Computed values

## gas-phase reaction SiCl3(OSiH3) → SiCl2(OSiH3) + Cl
PBE0-D3(BJ) results
bond strength as the dissociation enthalpy at T = 298 K: 457.5 kJ/mol
entropy of reaction at 298 K and 1 bar: 149 J/(mol K)

## the gas-phase reaction InCl2(NMe2) → InCl2 + NMe2
ωB97M-V//PBE0-D3(BJ) results
remark: not checked against measurements
bond strength as the dissociation enthalpy at T = 298 K: 231.7 kJ/mol
reaction Gibbs free energy at 298 K and 1 bar: 177 kJ/mol
reaction Gibbs free energy at 500 K and 1 bar: 138 kJ/mol
reaction Gibbs free energy at 700 K and 1 bar: 100 kJ/mol

## gas-phase reaction AgMe → Ag + Me
r²SCAN-D4//PBE0-D3(BJ) results
bond strength as the dissociation enthalpy at T = 298 K: 174.5 kJ/mol

## gas-phase reaction Ru(EtCp)Me(CO)2 → RuMe(CO)2 + EtCp
r²SCAN-D4//PBE0-D3(BJ) results
remark: not checked against measurements
bond strength as the dissociation enthalpy at T = 298 K: 394.6 kJ/mol

## gas-phase reaction ScCp2(iBu) → ScCp2 + iBu
CCSD(T)//PBE0-D3(BJ) results
remark: not checked against measurements
bond strength as the dissociation enthalpy at T = 298 K: 268.3 kJ/mol

## gas-phase reaction MoCl5(NMe2) → MoCl5 + NMe2
CCSD(T)//PBE0-D3(BJ) results
remark: not checked against measurements
bond strength as the dissociation enthalpy at T = 298 K: 163.3 kJ/mol

## gas-phase reaction Zn(NHtBu)2 → Zn(NHtBu) + NHtBu
CCSD(T)//PBE0-D3(BJ) results
remark: not checked against measurements
bond strength as the dissociation enthalpy at T = 298 K: 348.9 kJ/mol

## gas-phase reaction SiF3(dmae) → SiF3 + dmae, dmae: 2-dimethylaminoethoxo
ωB97M-V//PBE0-D3(BJ) results
remark: not checked against measurements
bond strength as the dissociation enthalpy at T = 298 K: 550.3 kJ/mol
reaction Gibbs free energy at 298 K and 1 bar: 486 kJ/mol
reaction Gibbs free energy at 500 K and 1 bar: 441 kJ/mol
reaction Gibbs free energy at 700 K and 1 bar: 398 kJ/mol

## the gas-phase reaction Nb(SiMe3)F4 → NbF4 + SiMe3
ωB97M-V//PBE0-D3(BJ) results
remark: not checked against measurements
bond strength as the dissociation enthalpy at T = 298 K: 196.3 kJ/mol
reaction Gibbs free energy at 298 K and 1 bar: 146 kJ/mol
reaction Gibbs free energy at 500 K and 1 bar: 109 kJ/mol
reaction Gibbs free energy at 700 K and 1 bar: 73 kJ/mol

## gas-phase reaction Sc(iPrCp)3 → Sc(iPrCp)2 + iPrCp
PBE0-D3(BJ) results
remark: not checked against measurements
bond strength as the dissociation enthalpy at T = 298 K: 287.3 kJ/mol
entropy of reaction at 298 K and 1 bar: 243 J/(mol K)

## gas-phase reaction SiF3Br → SiF3 + Br
PBE0-D3(BJ) results
bond strength as the dissociation enthalpy at T = 298 K: 403.4 kJ/mol
entropy of reaction at 298 K and 1 bar: 138 J/(mol K)

## gas-phase reaction Ag(dmp) → Ag + dmp, dmp: 3-dimethylaminopropyl
r²SCAN-D4//PBE0-D3(BJ) results
remark: not checked against measurements
bond strength as the dissociation enthalpy at T = 298 K: 168.8 kJ/mol